DFT results

We ran SevenNet-l3i5 (machine-learned potential) on a (10-10)-oriented surface of Ca2Au6Sb (P-3m1) (d_slab = 11.0 Å) and found that its E_surf is 0.63 J m⁻². We ran DFT (LDA) on the (001) surface of ZrBi (P4/nmm) (12.6 Å film) (remark: doubtful: it includes the strain energy of another functional's geometry) and found that its E_surf is 0.41 J m⁻². When the (100) surface of K3NiO2 (P42/mnm) (9.0 Å film) is calculated with DFT-PBEsol, the E_surf is 0.52 J m⁻². We ran r2SCAN+D3(BJ) on a (100)-oriented surface of AcZnPO (P4/nmm) (d_slab = 10.2 Å) (remark: doubtful: it includes the strain energy of another functional's geometry) and found that its E_surf is 1.13 J m⁻². When a (010)-oriented surface of Tl2HgSe2 (Pbam) (d_slab = 17.1 Å) is calculated with DFT (r2SCAN), the E_surf is 0.25 J m⁻². When a (110)-oriented surface of Nb2Ru3Al (P4/mmm) (d_slab = 4.4 Å) is calculated with hybrid DFT (HSE06) (remark: doubtful: it includes the strain energy of another functional's geometry), the E_surf is 2.34 J m⁻². When a (101)-oriented surface of SrMnSb2 (P4/nmm) (d_slab = 12.2 Å) is calculated with DFT (LDA) (remark: not the ground state; doubtful: it includes the strain energy of another functional's geometry), the E_surf is 0.66 J m⁻². When a (10-10)-oriented surface of TaCrN (P31m) (d_slab = 17.5 Å) is calculated with SevenNet-0 (machine-learned potential), the E_surf is 1.95 J m⁻². We ran hybrid DFT (HSE06) on the (110) surface of WNi3Zn2 (P4/mmm) (3.8 Å film) (remark: doubtful: it includes the strain energy of another functional's geometry) and found that its E_surf is 2.06 J m⁻². We ran rigid-ion Morse (force field) on a (110)-oriented surface of anatase-type ZrO2 (d_slab = 4.2 Å) and found that its E_surf is 2.71 J m⁻². As measured, ZrO2 (monoclinic, P21/c) has a mean surface energy of 1.9 J/m² (surface enthalpy, derived from experimental data). When the (010) surface of Sn2BiSbSe5 (Cm) (11.7 Å film) is calculated with TM (remark: doubtful: it includes the strain energy of another functional's geometry), the E_surf is 0.18 J m⁻². We ran r2SCAN+rVV10 on a (100)-oriented surface of BiCoO3 (Pnma) (d_slab = 10.9 Å) and found that its E_surf is 1.33 J m⁻². When a (010)-oriented surface of Pb3CdSSe3 (Cm) (d_slab = 6.3 Å) is calculated with DFT-PBEsol, the E_surf is 0.47 J m⁻². When a (111)-oriented surface of Co3Ni (Pm-3m) (d_slab = 4.0 Å) is calculated with DFT (LDA) (remark: doubtful: it includes the strain energy of another functional's geometry), the E_surf is 3.00 J m⁻². We ran hybrid DFT (HSE06) on a (11-20)-oriented surface of CdAl4Sb4S (R3m) (d_slab = 4.3 Å) and found that its E_surf is 0.46 J m⁻². We ran r2SCAN+SOC on a (001)-oriented surface of AgInBi (Immm) (d_slab = 11.7 Å) (remark: doubtful: it includes the strain energy of another functional's geometry) and found that its E_surf is 0.52 J m⁻².